Simulation summary

r2SCAN predicts that the (111) surface of CsLiMoO4 in F-43m (remark: may be polar) has a surface energy of 0.41 J/m^2.
r2SCAN gives orthorhombic Ga₂InN₃ in Cmc2₁ a calculated Kane energy at the minimum direct band gap of 6.32 eV and a calculated optical absorption edge minus bandgap of 0.04 eV.
r2SCAN predicts that the (010) surface of CuAsSe in Pnma has a surface energy of 0.44 J/m^2.
r2SCAN gives BiVO4 in Cm a heat of formation of -2.05 eV per atom.